Q: What does MACE-MPA-0 (machine-learned potential) give for CHfV [Pnma, No. 62] (remark: without LO-TO splitting)?
A: The ω_max(Γ) is 515 cm^-1.

Task: estimate the PET-MAD-S 1.6 (machine-learned potential) result for TaTiMo2 [P2/m] (remark: without LO-TO splitting).
Answer: ω_max(Γ) 249 cm^-1

Q: What does DFT-PBEsol give for an ultrathin sheet of InSbSe₃ (remark: without LO-TO splitting)?
A: The ω_max(Γ) is 208 cm^-1.

Q: What does MACE-MPA-0 (machine-learned potential) give for O₆PbSrTiZr [Pmm2, No. 25] (remark: without LO-TO splitting)?
A: The ω_max(Γ) is 736 cm^-1.

Task: estimate the GFN1-xTB (tight binding) result for AsIn₅P₄ [Cm, No. 8] (remark: without LO-TO splitting).
Answer: ω_max(Γ) 345 cm^-1

Task: estimate the DFT (r2SCAN) result for AlW₂ [Fmmm, No. 69] (remark: without LO-TO splitting).
Answer: ω_max(Γ) 362 cm^-1

Task: estimate the PET-OMAD-S (machine-learned potential) result for Cu₂PbSe₄Sr [Ama2, No. 40] (remark: without LO-TO splitting).
Answer: ω_max(Γ) 215 cm^-1

Q: What does MACE-MPA-0 (machine-learned potential) give for hexagonal close-packed Nb (remark: without LO-TO splitting)?
A: The ω_max(Γ) is 195 cm^-1.

Q: What does PET-OMAD-S+D3(BJ) (machine-learned potential) give for Al₄AsB₂PSb₄ [P3m1, No. 156] (remark: without LO-TO splitting)?
A: The ω_max(Γ) is 592 cm^-1.

Q: What does DFT-PBE give for NaAg2 [Fd-3m] (at 2.5 GPa) (remark: doubtful; without LO-TO splitting)?
A: The ω_max(Γ) is 225 cm^-1.

Q: What does PET-MAD-S 1.6+D3(BJ) (machine-learned potential) give for AlAs₇Ga₃In₃ [R3m, No. 160] (remark: without LO-TO splitting)?
A: The ω_max(Γ) is 374 cm^-1.

Task: estimate the DFT-PBE result for C₂SiW [P6₃mc, No. 186] (remark: without LO-TO splitting).
Answer: ω_max(Γ) 765 cm^-1

Task: estimate the EAM (force field) result for FeNi [P4/mmm] (on the lattice of FePt) (remark: without LO-TO splitting).
Answer: ω_max(Γ) 215 cm^-1

Q: What does AM05 give for BaO₃Sn [Pm3̄m, No. 221] (at 8 GPa) (remark: without LO-TO splitting)?
A: The ω_max(Γ) is 682 cm^-1.
In the lab, BaO3Sn (cubic perovskite, Pm-3m) shows a highest zone-centre phonon of 723 cm⁻¹ (single crystal, LO3 mode, flux-grown, far-IR spectroscopy).

Task: estimate the DFT-PBE result for chalcopyrite GeMgP₂ (on the lattice of MgSiP2) (remark: without LO-TO splitting).
Answer: ω_max(Γ) 402 cm^-1

Q: What does WC give for an ultrathin sheet of S₂Zr (-0.75% uniaxial strain along a shortest lattice vector) (remark: without LO-TO splitting)?
A: The ω_max(Γ) is 344 cm^-1.

Task: estimate the PET-OMat-S (machine-learned potential) result for L12 Cu3Ag [Pm-3m] (+2% biaxial strain in the (001) plane, other dimensions held) (remark: without LO-TO splitting).
Answer: ω_max(Γ) 197 cm^-1

Q: What does MACE-MPA-0 (machine-learned potential) give for InN₄Sc₃ [Pm3̄m, No. 221] (at 15 GPa) (remark: without LO-TO splitting)?
A: The ω_max(Γ) is 548 cm^-1.

Q: What does PET-OMAD-S (machine-learned potential) give for Cd₂SSe [P3m1, No. 156] (remark: without LO-TO splitting)?
A: The ω_max(Γ) is 261 cm^-1.

Task: estimate the SevenNet-l3i5 (machine-learned potential) result for PtCo4Al7 [Pmmm] (remark: without LO-TO splitting).
Answer: ω_max(Γ) 420 cm^-1

Q: What does PET-OMat-S (machine-learned potential) give for MoRu₆Si₆ [P6/mmm, No. 191] (remark: without LO-TO splitting)?
A: The ω_max(Γ) is 495 cm^-1.

Task: estimate the rev-vdW-DF2 result for GaInPSb [Pmm2, No. 25] (remark: without LO-TO splitting).
Answer: ω_max(Γ) 296 cm^-1

Q: What does PET-OMAD-S (machine-learned potential) give for AuBr₄Cu₃ [I4/mmm, No. 139] (remark: without LO-TO splitting)?
A: The ω_max(Γ) is 181 cm^-1.

Task: estimate the DFT (r2SCAN) result for cubic diamond (C) (-1.5% biaxial strain in the (001) plane, other dimensions held) (remark: without LO-TO splitting).
Answer: ω_max(Γ) 1366 cm^-1
When unstrained C (diamond, Fd-3m) is measured, the highest zone-centre phonon is 1332.3 cm⁻¹ (triply degenerate, only first-order mode, Raman).